chlorine-decorated oxygen vacancy close to the a-Al$_{2}$O$_{3}$/bixbyite-In$_{2}$O$_{3}$(001) interface, in bixbyite In$_{2}$O$_{3}$, 4.7 Å from interface 1 by HSE06 (remark: one site in one model; shallow levels aren't counted) -> q (stable for all E$_{F}$ in the bixbyite In$_{2}$O$_{3}$ gap) 1 e